Crystal & Space group & Theory & Modulus of elasticity in shear [GPa] & Young's modulus [GPa] \\
\hline
RbHfON & Pbca, orthorhombic & r²SCAN+rVV10 & 25 & 64 \\
Sc$_2$Ni$_{21}$B$_6$ & Fm-3m, cubic & r2SCAN & 94 & 249 \\
CePt$_8$ & I4/mmm, tetragonal & r2SCAN & 57 & 157 \\
LuNiSi$_2$ & Cmcm, orthorhombic & r2SCAN & 69 & 178 \\
cubic cesium silver antimony bromide & - & r²SCAN+rVV10 & 12 & 31 \\
SmRu$_2$P$_2$ & I4/mmm, tetragonal & r2SCAN & 101 & 249 \\
iridium trioxide & R-3c, rhombohedral & r2SCAN & 102 & 244 \\
NdCuZn & Pnma, orthorhombic & r2SCAN & 17 & 47 \\
BSI & Pca2$_1$, orthorhombic & r²SCAN+rVV10 & 24 & 59 \\
Mg$_4$Zn$_2$As$_2$Te$_3$ & P6$_3$/mmc, hexagonal & r²SCAN+rVV10 & 30 & 77 \\
Ba$_3$Mo$_2$O$_8$ & C2, monoclinic & r²SCAN+U & 25 & 65 \\
Ca$_3$ScAlSiS$_8$ & Pc, monoclinic & r2SCAN & 23 & 60 \\
Li$_4$Mg$_2$SiTe$_2$ & P-3m1, trigonal & r2SCAN & 28 & 67 \\
Ti$_{12}$Co$_{14}$Al$_{33}$ & P4/mmm, tetragonal & r2SCAN & 110 & 264 \\
BaLaScRuSiO$_3$ & P4/nmm, tetragonal & r2SCAN & 61 & 156 \\
FeRuGa$_6$ & Cmmm, orthorhombic & r2SCAN & 72 & 181 \\
MnO(PO$_4$) & Pnma, orthorhombic & r²SCAN+U & 55 & 137 \\
Pr$_2$SeS$_2$ & Pnma, orthorhombic & r²SCAN+rVV10 & 42 & 106 \\
Hf$_2$V$_3$Si & P6$_3$/mmc, hexagonal & r2SCAN & 72 & 182 \\
CsHf$_{12}$RhZn$_3$Bi$_4$ & Amm2, orthorhombic & r²SCAN+rVV10 & 29 & 75 \\
Ag$_2$Mn(CO$_3$)$_2$ & R-3, rhombohedral & r²SCAN+U+rVV10 & 13 & 38 \\
lanthanum nickel carbide & Amm2, orthorhombic & PBEsol & 84 & 213 \\
Na$_2$Ge$_2$Se$_5$ & Cmcm, orthorhombic & r²SCAN+rVV10 & 8 & 21 \\
AgMo$_6$Te$_6$ & C2/m, monoclinic & r²SCAN+D4 & 17 & 43 \\
Co$_2$Ga$_4$O$_9$ & C2/m, monoclinic & r2SCAN & 87 & 227 \\
Sc$_4$SeS$_2$ & R-3m, rhombohedral & r2SCAN & 47 & 119 \\
BaReO$_4$ & Cmcm, orthorhombic & r2SCAN & 59 & 154 \\
RhZr$_{24}$O$_{47}$ & P1, triclinic & PBEsol & 88 & 229 \\
Ba$_3$H$_5$I & Cmcm, orthorhombic & r2SCAN & 18 & 46 \\
KNb$_5$O$_8$ & C2/m, monoclinic & r2SCAN & 67 & 171 \\
Ca$_8$In$_2$O$_{11}$ & Cmcm, orthorhombic & r2SCAN & 62 & 160 \\
Pr2ScGaO6 & P21/c & r2SCAN & 86 & 223 \\